Calculated properties

With PBEsol, we obtain for CaBa2SeO6 (space group Fm-3m) a frequency of the lowest Γ-point optical mode (negative values denote imaginary frequencies) of 114.1 cm⁻¹, a direction-averaged lattice contribution to the thermal conductivity at 300 K of 5.598 W/mK and an isotopically pure lattice thermal conductivity κ_pure at 300 K, averaged over x, y and z of 5.668 W/mK.